According to r²SCAN, rhombohedral AlBNAs (R3m, no. 160) ((10-10) plane strained biaxially by +1.6%) has a strain component in the direction normal to (10-10) of -0.549 %. At the GGA-PBEsol level, layered LiCoO2 (R-3m, no. 166) ((10-10) plane strained biaxially by -1%) (remark: doubtful) shows a strain component in the direction normal to (10-10) of 0.562 %.